Q: What does DFT (PBEsol) give for copper scandium oxide (CuScO2) [R3m]?
A: The formation energy per atom is -2.09 eV/atom.

Q: What does rev-vdW-DF2 give for ScGe2SbTe5 [P3m1]?
A: The average volume per atom is 29.2 Å^3/atom.

Task: estimate the DFT (r2SCAN) result for MoTaN2I2 [P-6m2].
Answer: calculated VBM–CBM gap 0.00 eV

Task: estimate the GW (G0W0@LDA) result for HfSSe [P3m1] (+3% biaxial strain in the (0001) plane, other dimensions held).
Answer: calculated VBM–CBM gap 1.53 eV

Task: estimate the DFT (PBEsol) result for NbZrN2 [P-6m2] (with the lattice vectors of TiNbN2).
Answer: calculated VBM–CBM gap 0.00 eV

Task: estimate the DFT (PBE) result for Ag8O3S [P-42m] (remark: doubtful: the gap is so narrow that the bands may be inverted).
Answer: hole effective mass (harmonic mean over directions) 0.461 m₀

Task: estimate the MACE-MPA-0 (machine-learned potential) result for Y2Cs2S3O [Pm].
Answer: compression modulus 38 GPa

Task: estimate the SevenNet-l3i5 (machine-learned potential) result for ordered WGe0.5Si1.5 [Pm] (-1.5% uniaxial strain parallel to [001]).
Answer: strain energy 2.958 meV per atom and axial stress under uniaxial loading (tensile positive) -4.564 GPa